| Compound | Case | Functional | Remark | C<sub>11</sub> (2D, monolayer) [N/m] | C<sub>12</sub> (2D, monolayer) [N/m] |
|---|---|---|---|---|---|
| AP-stacked bilayer SnSe<sub>2</sub> along the sliding path from AbC AcB to AbC BaC | out-of-plane pressure of 4 GPa, stacking labeled bottom to top, anions in uppercase | LDA | not checked against measurements | 67.7 | 17.0 |